Computed values

HSE gives N on Si's site near the interface of pseudomorphic Si0.75Ge0.25 on Si(001) (depth 0.3 Å in Si (interface 1), site coordinated by 4 Si) (remark: one site in one model; this method missed its lab check) a +1/0 trap level above the Si0.75Ge0.25 valence band edge of 0.13 eV, a depth of the (+1/0) level below the Si0.75Ge0.25 conduction band minimum of 0.78 eV, a defect level (+1/0) above E_V of silicon of 0.39 eV, a separation of the Si conduction-band bottom from the +1/0 charge-state transition level, E_CBM − ε of 0.73 eV, a 0/-1 trap level above the Si0.75Ge0.25 valence band edge of 0.61 eV and a depth of the (0/-1) level below the Si0.75Ge0.25 conduction band minimum of 0.30 eV. HSE gives V_Ge near the interface of HfO2/SiO2 on Si0.75Ge0.25(001) strained to Si (Si0.75Ge0.25 side of interface 4, 1.7 Å in, lower Si0.75Ge0.25 (001) face against SiO2, 4 Si first neighbours) (remark: one site in one model; one charge is only metastable; the defect moves or rebonds away from this site; includes a wider rearrangement of the stack; its rebonding leaves an atom further out short of a bond; not converged with the cell's size; this method missed its lab check) a +2/0 trap level above the Si0.75Ge0.25 valence band edge of -0.64 eV, a depth of the (+2/0) level below the Si0.75Ge0.25 conduction band minimum of 1.56 eV, a (+2/0) charge transition level above the a-HfO2 VBM of 2.86 eV, an E_CBM(a-HfO2) − ε(+2/0) of 2.70 eV, a (+2/0) charge transition level above the a-SiO2 VBM of 3.42 eV and an E_CBM(a-SiO2) − ε(+2/0) of 4.05 eV.